Calculated properties

transition-state theory on HSE06-D3(BJ)//r2SCAN+rVV10 gives the reaction [C6H5N]H* + HfCp(NMe2)3 → [C6H5N]Hf(C5H5)(NMe2)2* + HNMe2 (HfCp(NMe2)3 = (cyclopentadienyl)tris(dimethylamido)hafnium) at a full inhibitor layer of aniline (bound by aniline + OH* → C6H6N* + H2O; 4.2 per nm²), less one molecule per cell, on amorphous HfO2 with 6.7 OH per nm² (1.19 nm² cell, gas at 10 Pa) (remark: not checked against measurements; an unconfirmed saddle; one patch of a glass that a learned potential made; with estimated vibrations) a lg(k/s⁻¹) for the reaction starting from the adsorbed state, 250 °C of -7.7. transition-state theory on optB88-vdW//r2SCAN+rVV10 gives the reaction [C5H6O2]H* + RuCp2 → [C5H6O2]Ru(C5H5)* + CpH (RuCp2 = bis(cyclopentadienyl)ruthenium) at a full inhibitor layer of acetylacetone (enol) (bound by Hacac → C5H7O2* + ½ H2; 2.5 per nm²), less one molecule per cell, on bare Ru(0001) (1.57 nm² cell, gas at 10 Pa) (remark: not checked against measurements; from a constrained structure, not a true saddle; with estimated vibrations) a lg(k/s⁻¹) for the reaction starting from the adsorbed state, 250 °C of 4.5. transition-state theory on optB88-vdW//r2SCAN+rVV10 gives the reaction O-H* + MoCl5 → O-MoCl4* + HCl at a full inhibitor layer of methanesulfonic acid (bound by MeSO3H + OH* → CH3SO3* + H2O; 3.4 per nm²), less one molecule per cell, on amorphous SiO2 with 4.1 OH per nm² (1.45 nm² cell, gas at 10 Pa) (remark: not checked against measurements; an unconfirmed saddle; one patch of a glass that a learned potential made; the slab has a lower form; with estimated vibrations) a lg(k/s⁻¹) for the reaction starting from the adsorbed state, 400 °C of 0.5. transition-state theory on optB88-vdW//r2SCAN+rVV10 predicts that the reaction Mo(NtBu)2(NMe2)2 → Mo(NtBu)2(NMe2)* + NMe2* (Mo(NtBu)2(NMe2)2 = bis(tert-butylimido)bis(dimethylamido)molybdenum) at a full inhibitor layer of butylphosphonic acid (bound by BuPO3H2 → PC4H10O3* + ½ H2; 5.4 per nm²), less one molecule per cell, on bare W(110) (1.48 nm² cell, gas at 10 Pa) (remark: not checked against measurements; from a constrained structure, not a true saddle; its electronic state is in doubt; the inhibitors move aside, over an unknown barrier; the reference layer relaxed to a lower form; with estimated vibrations) has a lg(k/s⁻¹) for the reaction starting from the adsorbed state, 250 °C of -79.6.